Computed values

Formula & Symmetry & System & Theory & Remark & Result \\
\hline
a 3-layer stack of H-MoTe2 in AbA BaB AbA stacking & - & sites lettered from the bottom, anions in capitals & rev-vdW-DF2 with spin-orbit coupling & not checked against measurements & layer-projected weight of the conduction band minimum (CBM) on layer 2 from the bottom 50 %; layer-projected weight of the conduction band minimum (CBM) on layer 3 from the bottom 25 % \\
IGZO & R3m, #160 & Li substitutional on Ga, ordered model, charge -2, no free-carrier scattering, 1e20 defects/cm³, averaged over directions & r²SCAN + T-matrix and Boltzmann transport & this method missed its lab check on dopants that give free carriers; the defect's scattering is probably a little low; the real, disordered material conducts heat much less well; probably a little high, from the phonon mesh & lattice thermal conductivity suppression (1 − κ$_L$/κ$_L$,0) at 300 K 15 %; additional thermal resistivity at 300 K 7.1 m K/kW \\